Q: What does transition-state theory on r²SCAN+rVV10 give for a single Ta adatom on Cu(110) (remark: this method missed its lab check on barriers; the adatom is metastable, as it's lower once it enters or rearranges the surface)?
A: The rate per path of hopping in the second easiest direction (25 °C) is 5.2e-26 s⁻¹, the rate per path of hopping in the second easiest direction (100 °C) is 2.1e-18 s⁻¹, the rate per path of hopping in the second easiest direction (250 °C) is 9.5e-10 s⁻¹ and the rate per path of hopping in the second easiest direction (400 °C) is 6.1e-05 s⁻¹.

Q: What does transition-state theory on HSE06//r²SCAN+rVV10 with r²SCAN+rVV10's prefactor give for a single Si adatom on bare Si(100), with buckled dimers (p(2×2)) (remark: the same calculation in r2SCAN+rVV10 missed its lab check on barriers; probably depends on the cell's size)?
A: The rate per path of hopping in the second easiest direction (25 °C) is 3.9e-09 s⁻¹, the rate per path of hopping in the second easiest direction (100 °C) is 8.9e-05 s⁻¹, the rate per path of hopping in the second easiest direction (250 °C) is 8.2 s⁻¹ and the rate per path of hopping in the second easiest direction (400 °C) is 4700 s⁻¹.

Q: What does transition-state theory on r²SCAN+rVV10 with PBEsol's prefactor give for a single Rh adatom on Rh(110) (remark: this method missed its lab check on barriers; functionals disagree on its spin; the slab's magnetism may be an artefact)?
A: The rate per path of hopping in the second easiest direction (25 °C) is 1.9e-15 s⁻¹, the rate per path of hopping in the second easiest direction (100 °C) is 4.8e-10 s⁻¹, the rate per path of hopping in the second easiest direction (250 °C) is 0.00070 s⁻¹ and the rate per path of hopping in the second easiest direction (400 °C) is 1.8 s⁻¹.

Task: estimate the transition-state theory on PBEsol with r²SCAN+rVV10's prefactor result for a single Co adatom on bare AlN(10-10) (remark: the same calculation in r2SCAN+rVV10 missed its lab check on barriers; assumes that the spin changes freely along the path; functionals disagree on its spin).
Answer: rate per path of hopping in the second easiest direction (25 °C) 2.2e-17 s⁻¹, rate per path of hopping in the second easiest direction (100 °C) 1.7e-11 s⁻¹, rate per path of hopping in the second easiest direction (250 °C) 9.3e-05 s⁻¹ and rate per path of hopping in the second easiest direction (400 °C) 0.50 s⁻¹

Task: estimate the transition-state theory on RPBE with r²SCAN+rVV10's prefactor result for a single Ru adatom on the Mo(211) surface (remark: the same calculation in r2SCAN+rVV10 missed its lab check on barriers).
Answer: rate per path of hopping in the second easiest direction (25 °C) 1.5e-15 s⁻¹, rate per path of hopping in the second easiest direction (100 °C) 4.1e-10 s⁻¹, rate per path of hopping in the second easiest direction (250 °C) 0.00064 s⁻¹ and rate per path of hopping in the second easiest direction (400 °C) 1.8 s⁻¹

Task: estimate the transition-state theory on HSE06//r²SCAN+rVV10 result for a single Ge adatom on bare Ge(100), with buckled dimers (p(2×2)) (remark: the same calculation in r2SCAN+rVV10 missed its lab check on barriers; the prefactor is assumed, and may be tenfold off).
Answer: rate per path of hopping in the second easiest direction (25 °C) 5.8e-08 s⁻¹, rate per path of hopping in the second easiest direction (100 °C) 0.00077 s⁻¹, rate per path of hopping in the second easiest direction (250 °C) 42 s⁻¹ and rate per path of hopping in the second easiest direction (400 °C) 19000 s⁻¹